{"compound": "Pt3 S2 Se6 Sn1", "space_group": "Pm", "system": "two-dimensional crystal, 1-layer", "method": "rVV10", "cleavage energy [J m⁻²]": 0.43}
{"compound": "Se4 Te1 V1", "space_group": "P1̄", "system": "two-dimensional crystal, 2 monolayers", "method": "r²SCAN+D3(BJ)", "cleavage energy [J m⁻²]": 0.45}
{"compound": "Hf1 S8 Ti1 Zr2", "space_group": "P2", "system": "two-dimensional crystal, 2 monolayers", "method": "HSE06+D3", "cleavage energy [J m⁻²]": 0.26}
{"compound": "Pt2 S1 Se2 Te1", "space_group": "P2₁", "system": "two-dimensional crystal, 4 monolayers", "method": "r²SCAN+rVV10", "cleavage energy [J m⁻²]": 0.46}
{"compound": "PtPdTe3S", "space_group": "P3m1", "system": "sheet, 2 layers", "method": "r²SCAN+D3(BJ)", "cleavage energy [J m⁻²]": 0.89}
{"compound": "InSb2Se", "space_group": "R3m", "system": "sheet, 2 layers", "method": "rVV10", "cleavage energy [J m⁻²]": 0.60}
{"compound": "In1 Sb1 Se1", "space_group": "Cm", "system": "two-dimensional crystal, 1-layer", "method": "PET-OMat-S+D3(BJ) (machine-learned potential)", "cleavage energy [J m⁻²]": 0.32}
{"compound": "S6 Sn2 Zr1", "space_group": "P3̄1m", "system": "two-dimensional crystal, 1-layer", "method": "r²SCAN+D3(BJ)", "cleavage energy [J m⁻²]": 0.28}
{"compound": "Hf3 S8 Ti1", "space_group": "R3̄m", "system": "two-dimensional crystal, 1-layer", "method": "rVV10", "cleavage energy [J m⁻²]": 0.35}
{"compound": "Pt4 S5 Se5 Zr1", "space_group": "Cm", "system": "two-dimensional crystal, 1-layer", "method": "SevenNet-l3i5+D3(BJ) (machine-learned potential)", "cleavage energy [J m⁻²]": 0.54}
{"compound": "I6 Lu1 Sb1", "space_group": "C2", "system": "two-dimensional crystal, 1-layer", "method": "rVV10", "cleavage energy [J m⁻²]": 0.25}
{"compound": "Hf2 S3 Se1", "space_group": "P2₁/m", "system": "two-dimensional crystal, 1-layer", "method": "rVV10", "cleavage energy [J m⁻²]": 0.36}
{"compound": "Ni2AsSe2", "space_group": "P63/mmc", "system": "sheet, 2 layers", "method": "r²SCAN+D3(BJ)", "cleavage energy [J m⁻²]": 0.63}
{"compound": "In1 Si1 Te3", "space_group": "P3̄1m", "system": "two-dimensional crystal, 1-layer", "method": "r²SCAN+D3(BJ)", "cleavage energy [J m⁻²]": 0.28}
{"compound": "Br1 H1 I1 Y1", "space_group": "P6₃mc", "system": "two-dimensional crystal, 4 monolayers", "method": "rVV10", "cleavage energy [J m⁻²]": 0.32}
{"compound": "RhPoBr", "space_group": "C2/m", "system": "sheet, 2 layers", "method": "HSE06+D3", "cleavage energy [J m⁻²]": 0.29}